First-principles data

1. YPdSb (yttrium palladium antimonide) [F-43m, no. 216], at the lattice parameters of YNiSb: r2SCAN mean nearest-neighbor separation 2.742 Å, mean distance between the palladium site and the 8 closest atoms 2.742 Å
2. TiVSiGe [Pmm2, no. 25], ε_biax = +3.6% in the (001) plane, all other strains zero: PBE mean nearest-neighbor separation 2.663 Å, shortest Ge–neighbor distance in the first coordination shell 2.653 Å, distance from Ge to its farthest first-shell neighbor 2.891 Å
3. Ti-Co-Ag-Al compound TiCoAgAl [P4mm, no. 99], ε_biax = -3.6% in the (001) plane, all other strains zero: PBEsol mean nearest-neighbor separation 2.493 Å, shortest Al–neighbor distance in the first coordination shell 2.398 Å, distance from Al to its farthest first-shell neighbor 2.961 Å
4. CaB6 (calcium hexaboride) [Pm-3m, no. 221], uniaxial ε_[001] = -2.25%, ε_⊥ = 0: r2SCAN mean nearest-neighbor separation 1.849 Å, shortest B–neighbor distance in the first coordination shell 1.626 Å, distance from B to its farthest first-shell neighbor 1.747 Å
5. BiMn2SbO6 [R3, no. 146], ε_biax = +2.25% in the (0001) plane, all other strains zero: PBEsol mean nearest-neighbor separation 2.030 Å, shortest O–neighbor distance in the first coordination shell 1.960 Å, distance from O to its farthest first-shell neighbor 2.116 Å
6. gamma-MoNi3, at the lattice parameters of NbNi3: r2SCAN mean nearest-neighbor separation 2.526 Å, mean distance between the molybdenum site and the 12 closest atoms 2.576 Å
7. CuHgSBr [Pmma], +3% biaxial strain in the (100) plane, other dimensions held: PBE mean nearest-neighbor separation 2.442 Å, shortest Cu–neighbor distance in the first coordination shell 2.333 Å, distance from Cu to its farthest first-shell neighbor 2.759 Å
8. perovskite rubidium manganese fluoride, ε_biax = +2.4% in the (001) plane, all other strains zero: r2SCAN mean nearest-neighbor separation 2.315 Å, shortest Rb–neighbor distance in the first coordination shell 3.024 Å, distance from Rb to its farthest first-shell neighbor 3.060 Å
9. InB2N3 [P3m1, no. 156], uniaxial ε_[0001] = -3.6%, ε_⊥ = 0: PBEsol mean nearest-neighbor separation 1.594 Å, shortest B–neighbor distance in the first coordination shell 1.435 Å, distance from B to its farthest first-shell neighbor 1.714 Å
10. ordered Ga0.25Al0.75P0.25As0.75 [Pm, no. 6], at the lattice parameters of InAl3PAs3: PBEsol mean nearest-neighbor separation 2.456 Å, mean distance between the gallium site and the 4 closest atoms 2.488 Å
11. Ni-Cu compound NiCu [Pm-3m, no. 221], at the lattice parameters of NiAl: PBE mean nearest-neighbor separation 2.506 Å, mean distance between the copper site and the 8 closest atoms 2.506 Å
12. Nb-W-Co-Ag compound Nb3W3Co6Ag [Cm, no. 8], under +4.5% shear between [010] and [001]: r2SCAN mean nearest-neighbor separation 2.457 Å, shortest Co–neighbor distance in the first coordination shell 2.357 Å, distance from Co to its farthest first-shell neighbor 3.172 Å
13. CuC2N2Te2, 2D form: LDA mean nearest-neighbor separation 1.502 Å, thickness excluding van der Waals radii 4.519 Å, unit cell dimension a 3.339 Å, unit-cell parameter b 11.25 Å
14. ordered CdS0.5Se0.5 [P-4m2, no. 115], ε_biax = +3% in the (001) plane, all other strains zero: PBEsol mean nearest-neighbor separation 2.613 Å, shortest Cd–neighbor distance in the first coordination shell 2.593 Å, distance from Cd to its farthest first-shell neighbor 2.674 Å
15. Zn3P2 [Ia-3], +3% biaxial strain in the (001) plane, other dimensions held: PBE mean nearest-neighbor separation 2.409 Å, shortest Zn–neighbor distance in the first coordination shell 2.390 Å, distance from Zn to its farthest first-shell neighbor 2.845 Å
16. In6Se5S, 2D form, both in-plane lattice constants changed by -1.2%: PBEsol mean nearest-neighbor separation 2.591 Å, thickness excluding van der Waals radii 5.424 Å, shortest S–neighbor distance in the first coordination shell 2.519 Å, distance from S to its farthest first-shell neighbor 2.519 Å